Simulation summary

- SiC [P6_3mc], 4H polytype, pure shear stress on the (11-22) plane in the [11-2-3] direction: DFT (r2SCAN) distance between the Si-C neighbours that the load stretches most (at 33.2% shear strain) 2.201 Å, distance between the Si-C neighbours that the load stretches most (at 35% shear strain) 2.010 Å